formula	symmetry	case	functional	remark	result
NaAgF₂	P2₁/m, No. 11	+2% uniaxial strain along [100]	r2SCAN+D3(BJ)	-	elastic strain energy 1.108 meV per atom; uniaxial stress (+ tensile, − compressive) 1.329 GPa
GeSi₂	P3̄m1, No. 164	+3% biaxial strain in the (0001) plane, other dimensions held	Tersoff (force field)	-	elastic strain energy 24.79 meV per atom; mean biaxial stress (tension positive) 5.957 GPa
Ir₃Ga₂Al	P4/mmm, No. 123	+1.5% biaxial strain in the (001) plane	SevenNet-0 (machine-learned potential)	-	elastic strain energy 2.192 meV per atom; mean biaxial stress (tension positive) 1.780 GPa
Al2PSb	R3m	+2.4% biaxial strain in the (0001) plane	LAK	-	elastic strain energy 12.88 meV per atom; mean biaxial stress (tension positive) 3.272 GPa
Pb2SSe	C2/m	-1% biaxial strain in the (001) plane	PET-OMAD-S (machine-learned potential)	-	elastic strain energy 1.289 meV per atom; mean biaxial stress (tension positive) -0.766 GPa
HfMoSi₂C₄	P3m1, No. 156	+1% biaxial strain in the (0001) plane	SOGGA11	-	elastic strain energy 2.927 meV per atom; mean biaxial stress (tension positive) 3.875 GPa
Pb5S3Se2	R-3m	-4.5% uniaxial strain along [0001], other dimensions held	r2SCAN+rVV10	-	elastic strain energy 14.73 meV per atom; uniaxial stress (+ tensile, − compressive) -3.897 GPa
ordered Cd₀.₅Hg₀.₂₅Zn₀.₂₅S	R3m, No. 160	+3% uniaxial strain along [1-100], other dimensions held	Stillinger-Weber (force field)	-	elastic strain energy 8.011 meV per atom; uniaxial stress (+ tensile, − compressive) 3.572 GPa
MgCdPt2In2	P-4m2	+2% biaxial strain in the (001) plane	PET-OMAD-S (machine-learned potential)	-	elastic strain energy 4.855 meV per atom; mean biaxial stress (tension positive) 1.832 GPa
alpha-GeTe	-	-0.5% uniaxial strain along [1-100]	LDA	-	elastic strain energy 0.166 meV per atom; uniaxial stress (+ tensile, − compressive) -0.410 GPa
KBr₂	C2/m, No. 12	+4.5% biaxial strain in the (100) plane, other dimensions held	PBEsol	-	elastic strain energy 11.11 meV per atom; mean biaxial stress (tension positive) 0.911 GPa
Ba2Cu3AgO4	C2/m	-2% uniaxial strain along [010]	PET-OMAD-S (machine-learned potential)	-	elastic strain energy 1.776 meV per atom; uniaxial stress (+ tensile, − compressive) -1.772 GPa
In₈SnPb	C2/m, No. 12	-2.4% biaxial strain in the (010) plane	PBEsol	doubtful: the k-mesh, or the interpolation on it, may be too coarse	elastic strain energy 4.083 meV per atom
Rb₂Li₂ThO₄	C2/m, No. 12	+2.25% biaxial strain in the (010) plane, other dimensions held	r2SCAN+D3(BJ)-ATM	-	elastic strain energy 6.738 meV per atom; mean biaxial stress (tension positive) 2.836 GPa
CsNa2Bi	Pmmn	-0.5% uniaxial strain along [010]	MACE-MPA-0 (machine-learned potential)	-	elastic strain energy 0.028 meV per atom; uniaxial stress (+ tensile, − compressive) -0.046 GPa
InBPSb	R3m, No. 160	-1.5% uniaxial strain along [0001]	PBEsol	-	elastic strain energy 2.735 meV per atom; uniaxial stress (+ tensile, − compressive) -2.601 GPa
PbCdSn₂Se₄	P2/m, No. 10	-0.8% biaxial strain in the (001) plane	LDA	-	elastic strain energy 0.825 meV per atom; mean biaxial stress (tension positive) -0.663 GPa
InAl2P2Sb	Cm	-1.2% uniaxial strain along [100]	PET-OMat-S (machine-learned potential)	-	elastic strain energy 1.262 meV per atom; uniaxial stress (+ tensile, − compressive) -1.302 GPa
Mg₃RhGa₂	Immm, No. 71	+2% uniaxial strain along [100]	MACE-MPA-0 (machine-learned potential)	doubtful: it relaxed to a cell whose proportions differ from the given one's by over 8%	elastic strain energy 1.080 meV per atom; uniaxial stress (+ tensile, − compressive) 0.875 GPa
ordered Sn₀.₅Ge₀.₅O₂	Cmmm, No. 65	+3% biaxial strain in the (001) plane, other dimensions held	PBEsol	-	elastic strain energy 22.81 meV per atom; mean biaxial stress (tension positive) 10.58 GPa
B₂NP	P3m1, No. 156	+1.5% biaxial strain in the (11-20) plane	r²SCAN	-	elastic strain energy 6.802 meV per atom; mean biaxial stress (tension positive) 8.273 GPa
Rb2NaP	P63/mmc	-0.75% biaxial strain in the (0001) plane	LDA	-	elastic strain energy 0.452 meV per atom; mean biaxial stress (tension positive) -0.316 GPa
GaAl₂As₃	I4̄m2, No. 119	+2% uniaxial strain along [001]	r²SCAN	-	elastic strain energy 2.438 meV per atom; uniaxial stress (+ tensile, − compressive) 1.725 GPa
ferroelectric orthorhombic HfO₂	-	-4.5% uniaxial strain along [001]	vdW-DF3-opt2	-	elastic strain energy 22.93 meV per atom; uniaxial stress (+ tensile, − compressive) -13.54 GPa